When adsorbed Al(C$_{2}$H$_{5}$)F$_{2}$ on Al-terminated Ni$_{2}$Al$_{3}$(10-11) is calculated with detailed balance with unit sticking on optB88-vdW//rev-vdW-DF2 (remark: the same calculation in rev-vdW-DF2 missed its lab check on binding energies), the log10(k$_{des}$/s⁻¹) at 200 °C is -7.9, the log10(k$_{des}$/s⁻¹) at 300 °C is -3.5 and the log10(k$_{des}$/s⁻¹) at 400 °C is -0.4. We ran detailed balance with unit sticking on rev-vdW-DF2 on BH2OC(CF3)(CHC(CF3)(O)) adsorbed on Ir(111) (remark: this method missed its lab check on binding energies; a bond is so stretched that an adsorbate may be little more than its pieces; a lower, chelated state may have been missed; some starts fell apart, so it may be short-lived) and found that its log10(k$_{des}$/s⁻¹) at 200 °C is -5.5, its log10(k$_{des}$/s⁻¹) at 300 °C is -1.2 and its log10(k$_{des}$/s⁻¹) at 400 °C is 1.8. We ran detailed balance with unit sticking on r2SCAN+rVV10//rev-vdW-DF2 on CH3CH2NHCH3 adsorbed on Co/Si-terminated CoSi2(110) (remark: the same calculation in rev-vdW-DF2 missed its lab check on binding energies) and found that its log10(k$_{des}$/s⁻¹) at 200 °C is 3.9, its log10(k$_{des}$/s⁻¹) at 300 °C is 6.1 and its log10(k$_{des}$/s⁻¹) at 400 °C is 7.7. When RuAl(110) slab with Al/Ru termination carrying adsorbed Al(N(CH$_{3}$)$_{2}$)3 is calculated with detailed balance with unit sticking on rev-vdW-DF2 (remark: this method missed its lab check on binding energies), the log10(k$_{des}$/s⁻¹) at 200 °C is -11.1, the log10(k$_{des}$/s⁻¹) at 300 °C is -5.6 and the log10(k$_{des}$/s⁻¹) at 400 °C is -1.8. When Sc(MeCp)3 adsorbed on Sc/Si-terminated ScSi(010) (axes c < a < b) is calculated with detailed balance with unit sticking on rev-vdW-DF2 (remark: this method missed its lab check on binding energies; an adsorbed state has a lower form, perhaps behind a barrier), the log10(k$_{des}$/s⁻¹) at 200 °C is -0.2, the log10(k$_{des}$/s⁻¹) at 300 °C is 3.3 and the log10(k$_{des}$/s⁻¹) at 400 °C is 5.8. When AlHI2 adsorbed on Al/Cu-terminated η2-CuAl(001) (axes b < c < a) is calculated with detailed balance with unit sticking on RPBE//rev-vdW-DF2 (remark: the same calculation in rev-vdW-DF2 missed its lab check on binding energies), the log10(k$_{des}$/s⁻¹) at 200 °C is 2.4, the log10(k$_{des}$/s⁻¹) at 300 °C is 5.0 and the log10(k$_{des}$/s⁻¹) at 400 °C is 6.8. When Ni(acac)2 adsorbed on Ni/Si-terminated NiSi(010) (axes b < a < c) (acac: acetylacetonate) is calculated with detailed balance with unit sticking on r2SCAN+rVV10//rev-vdW-DF2 (remark: the same calculation in rev-vdW-DF2 missed its lab check on binding energies), the log10(k$_{des}$/s⁻¹) at 200 °C is -24.8, the log10(k$_{des}$/s⁻¹) at 300 °C is -17.1 and the log10(k$_{des}$/s⁻¹) at 400 °C is -11.8. When CH3OH adsorbed on Al-terminated NiAl(100) is calculated with detailed balance with unit sticking on rev-vdW-DF2 (remark: this method missed its lab check on binding energies), the log10(k$_{des}$/s⁻¹) at 200 °C is 5.8, the log10(k$_{des}$/s⁻¹) at 300 °C is 7.6 and the log10(k$_{des}$/s⁻¹) at 400 °C is 8.8. When CHCNH$_{2}$ on the (101) face of Al/Cu-terminated θ-CuAl$_{2}$ is calculated with detailed balance with unit sticking on rev-vdW-DF2 (remark: this method missed its lab check on binding energies), the log10(k$_{des}$/s⁻¹) at 200 °C is -7.9, the log10(k$_{des}$/s⁻¹) at 300 °C is -3.4 and the log10(k$_{des}$/s⁻¹) at 400 °C is -0.3. We ran detailed balance with unit sticking on optB88-vdW//rev-vdW-DF2 on SiF3CH3 adsorbed on Si/Ti-terminated C54-TiSi2(131) (axes a < b < c) (remark: the same calculation in rev-vdW-DF2 missed its lab check on binding energies) and found that its log10(k$_{des}$/s⁻¹) at 200 °C is 7.3, its log10(k$_{des}$/s⁻¹) at 300 °C is 8.7 and its log10(k$_{des}$/s⁻¹) at 400 °C is 9.7. We ran detailed balance with unit sticking on r2SCAN+rVV10//rev-vdW-DF2 on adsorbed SiF$_{4}$ on Pt(111) (remark: the same calculation in rev-vdW-DF2 missed its lab check on binding energies) and found that its log10(k$_{des}$/s⁻¹) at 200 °C is 11.7, its log10(k$_{des}$/s⁻¹) at 300 °C is 12.2 and its log10(k$_{des}$/s⁻¹) at 400 °C is 12.4. When HCl on the Al-terminated (110) surface of D0₂₃ ZrAl$_{3}$ is calculated with detailed balance with unit sticking on rev-vdW-DF2 (remark: this method missed its lab check on binding energies), the log10(k$_{des}$/s⁻¹) at 200 °C is 11.2, the log10(k$_{des}$/s⁻¹) at 300 °C is 11.6 and the log10(k$_{des}$/s⁻¹) at 400 °C is 11.8.